Simulation summary

[AM05] Ge4NiPt7Si4 in Pm, no. 6: density of states within about 0.4 eV of the Fermi level = 0.287 states/eV per atom